Calculated properties

When the (101) surface of orthorhombic Zn3Ce (Pnma, no. 62) (Zn-terminated, with Ce beneath) is calculated with r2SCAN meta-GGA, the work function Φ is 3.5 eV.
When the (110) surface of A15 V3As (terminated by a half-occupied layer of As, with V beneath) is calculated with r2SCAN meta-GGA, the work function Φ is 4.1 eV.
We ran r2SCAN meta-GGA on the (111) surface of Sc2CuAu (Fm-3m) (ending in half a plane of Cu over Sc) and found that its work function Φ is 3.1 eV.
When the (001) surface of tetragonal VTi3La2O10 (I-4m2, no. 119) (O-terminated, with La, O, O, Ti, O and V beneath) is calculated with r2SCAN meta-GGA, the work function Φ is 1.4 eV.
When the (101) surface of tetragonal Ni2SrSb2 (I4/mmm, no. 139) (terminated by a half-occupied layer of Sr, with Ni beneath) is calculated with r2SCAN meta-GGA, the work function Φ is 2.6 eV.
We ran r2SCAN meta-GGA on the (10-11) surface of Zr5C4N (R-3m) (ending in half a plane of Zr over N) and found that its work function Φ is 3.0 eV.
When the (110) surface of cubic GdH2 (Fm-3m, no. 225) (GdH2-terminated, with GdH2 beneath) is calculated with r2SCAN meta-GGA, the work function Φ is 1.9 eV.
We ran r2SCAN meta-GGA on the (111) surface of cubic AgCu4Ho (F-43m, no. 216) (terminated by 3 Cu, with Ho beneath) and found that its work function Φ is 4.7 eV.
When the (20-21) surface of Ca2PdGe3 (P6/mmm) (ending in PdGe3 over 4 Ca) is calculated with r2SCAN meta-GGA, the work function Φ is 3.8 eV.
We ran r2SCAN meta-GGA on the (110) surface of orthorhombic Ga2Hf3Sb (Pbcm, no. 57) (Sb-terminated, with Hf beneath) and found that its work function Φ is 4.1 eV.
When the (100) surface of orthorhombic InY4S2 (Cmcm, no. 63) (InY4S2-terminated, with InY4S2 beneath) is calculated with r2SCAN+rVV10, the work function Φ is 3.1 eV.
We ran r2SCAN meta-GGA on the (10-12) surface of hexagonal SnAuLa (P6_3mc, no. 186) (Sn-terminated, with Au and 2 La beneath) and found that its work function Φ is 3.7 eV.